Computed values

Calculations on an AgGaTe<sub>2</sub>(110) (I-42d)/ZnSnSb<sub>2</sub>(110) (I-42d) stack with r²SCAN+rVV10 (remark: not checked against measurements) yield a valence-band edge of AgGaTe<sub>2</sub> above that of ZnSnSb<sub>2</sub> of -0.45 eV and a conduction-band edge of AgGaTe<sub>2</sub> above that of ZnSnSb<sub>2</sub> of 0.11 eV.